Computed values

an O vacancy near the interface of SiO2 on Si(110) (5.0 Å into the amorphous SiO2 from interface 1, total charge 0, reaction: Si-Si + H2 → Si-H + H-Si) was studied in r²SCAN+rVV10 (remark: one path at one site in one model; not checked against measurements), where its forward barrier height equals 2.04 eV, its reverse activation energy equals 2.55 eV and its energy of reaction (final minus initial state) equals -0.52 eV.